amorphous multicomponent oxide with In, Ga and Zn cations in a mole ratio of 2:1:2, O atom (bonded to 2 Ga and 2 Zn; 2.77 Å from the defect) at an O vacancy (charge 0; the missing O was bonded to 1 In and 2 Ga; nearest metals Ga at 1.6 Å, Ga at 1.6 Å, In at 2.7 Å, Ga at 3.2 Å and Zn at 3.3 Å) by HSE06 on r2SCAN geometries (remark: such values missed their lab check; a learned potential made the glass) -> NQCC C_Q for ¹⁷O -3.29 MHz
amorphous InGaZnO4 of low density (5.53 g/cm³), O atom (bonded to 2 In and 1 Zn; 3.94 Å from the defect) at interstitial H (charge +1; as a hydroxyl; nearest metals Zn at 2.5 Å, Ga at 2.7 Å, In at 2.8 Å, Zn at 2.9 Å and Zn at 3.0 Å) by r2SCAN (remark: such values missed their lab check; a learned potential made the glass) -> NQCC C_Q for ¹⁷O 5.02 MHz, electric field gradient asymmetry parameter 0.40
amorphous multicomponent oxide with In, Ga and Zn cations in a mole ratio of 1:2:1, O atom (bonded to 1 In and 2 Ga; 2.85 Å from the defect) at interstitial H (charge -1; as H on metal; nearest metals Zn at 1.8 Å, In at 1.9 Å, Zn at 2.8 Å, Ga at 3.0 Å and Zn at 3.2 Å) by r2SCAN (remark: such values missed their lab check; a learned potential made the glass; usually not the lowest form at this charge; includes a lasting rearrangement of the glass) -> NQCC C_Q for ¹⁷O 5.26 MHz, electric field gradient asymmetry parameter 0.72
amorphous multicomponent oxide with In, Ga and Zn cations in a mole ratio of 5:1:3, O atom (bonded to 3 In and 1 Ga; to 2 In and 1 Ga without the defect; 2.70 Å from the defect) at an O vacancy (charge +2; the missing O was bonded to 3 In and 1 Ga; nearest metals In at 2.3 Å, In at 2.3 Å, Ga at 2.5 Å, In at 2.6 Å and In at 3.4 Å) by LAK on r2SCAN geometries (remark: such values missed their lab check; a learned potential made the glass) -> NQCC C_Q for ¹⁷O 3.03 MHz
a-InZnO (In:Zn = 1:3), O atom (bonded to 1 In and 3 Zn; 2.72 Å from the defect) at interstitial H (charge -1; as a hydroxyl; nearest metals Zn at 2.4 Å, Zn at 2.5 Å, Zn at 2.6 Å, Zn at 2.6 Å and Zn at 2.7 Å) by LAK on r2SCAN geometries (remark: such values missed their lab check; a learned potential made the glass; it may ionize in a larger cell; metals trap two of the electrons, and in HSE06 such forms are almost never as stable as charge +1) -> NQCC C_Q for ¹⁷O -2.49 MHz
a-GaZnO (Ga:Zn = 5:1), O atom (bonded to 2 Ga and 2 Zn; 3.01 Å from the defect) at interstitial H (charge +1; as a hydroxyl; nearest metals Zn at 2.4 Å, Ga at 2.6 Å, Ga at 2.6 Å, Zn at 2.8 Å and Zn at 2.8 Å) by LAK on r2SCAN geometries (remark: such values missed their lab check; a learned potential made the glass) -> NQCC C_Q for ¹⁷O -2.48 MHz
amorphous multicomponent oxide with In, Ga and Zn cations in a mole ratio of 2:2:1, O atom (bonded to 3 In and 1 Ga at 1.93 to 2.29 Å), defect-free, melt-quenched sample 1 by r2SCAN with semicore states (remark: such values missed their lab check; a learned potential made the glass) -> NQCC C_Q for ¹⁷O 3.03 MHz
amorphous multicomponent oxide with In, Ga and Zn cations in a mole ratio of 1:1:2, O atom (bonded to 3 In; 3.33 Å from the defect) at an O vacancy (charge +2; the missing O was bonded to 1 In, 1 Ga and 2 Zn; nearest metals Zn at 2.4 Å, In at 2.4 Å, Zn at 2.6 Å, Ga at 2.8 Å and Ga at 3.6 Å) by LAK on r2SCAN geometries (remark: such values missed their lab check; a learned potential made the glass; includes a lasting rearrangement of the glass) -> NQCC C_Q for ¹⁷O 2.83 MHz
amorphous multicomponent oxide with In, Ga and Zn cations in a mole ratio of 5:1:6, O atom (bonded to 3 In and 1 Zn; 2.99 Å from the defect) at interstitial H (charge +1; as a hydroxyl; nearest metals Zn at 2.5 Å, In at 2.5 Å, Ga at 2.6 Å, Zn at 2.7 Å and Zn at 3.0 Å) by LAK on r2SCAN geometries (remark: such values missed their lab check; a learned potential made the glass; includes a lasting rearrangement of the glass) -> NQCC C_Q for ¹⁷O -2.04 MHz
amorphous multicomponent oxide with In, Ga and Zn cations in a mole ratio of 4:2:3, O atom (bonded to 1 In and 2 Ga; 3.80 Å from the defect) at an O vacancy holding two H (charge +2; as one H on metal and a hydroxyl; the missing O was bonded to 2 In and 2 Ga; nearest metals Ga at 1.8 Å, Ga at 2.2 Å, In at 2.4 Å, In at 2.5 Å and Zn at 3.5 Å) by LAK on r2SCAN geometries (remark: such values missed their lab check; a learned potential made the glass) -> NQCC C_Q for ¹⁷O -2.91 MHz
a-GaZnO (Ga:Zn = 1:2), O atom (bonded to 1 Ga and 2 Zn; 3.19 Å from the defect) at an O vacancy (charge +2; the missing O was bonded to 1 Ga and 2 Zn; nearest metals Zn at 2.5 Å, Zn at 2.5 Å, Ga at 2.9 Å, Ga at 3.1 Å and Ga at 3.4 Å) by LAK on r2SCAN geometries (remark: such values missed their lab check; a learned potential made the glass; includes a lasting rearrangement of the glass) -> NQCC C_Q for ¹⁷O 4.39 MHz
amorphous In-Ga oxide (In:Ga = 1:1), O atom (bonded to 2 In and 1 Ga; 2.95 Å from the defect) at an O vacancy holding one H (charge -1; as H on metal; the missing O was bonded to 1 In and 2 Ga; nearest metals Ga at 1.9 Å, Ga at 2.1 Å, In at 2.2 Å, In at 3.5 Å and Ga at 3.7 Å) by HSE06 on r2SCAN geometries (remark: such values missed their lab check; a learned potential made the glass; metals trap two of the electrons, and in HSE06 such forms are almost never as stable as charge +1; the sign means little, as η is near 1) -> NQCC C_Q for ¹⁷O 5.45 MHz